Calculated properties

* Li2CoAl2Si in P3m1: DFT-r2SCAN ΔHf -0.20 eV per atom
* K2B2TeO6 in R-3m, No. 166: DFT-r2SCAN magnetic moment per atom 0.00 μB per atom